compound	system	functional	remark	zero-point correction to the reaction energy (to the separated products) [eV]
H-covered Si(110) with one adatom bound to each topmost Si	etch step (*Si)SiCl3 → *SiCl + SiCl2(g) (SiCl2 leaving; once the site has reacted with 2 HCl), 1.25 nm² surface cell	r2SCAN+rVV10	may include the relief of strain in an etched pit	-0.04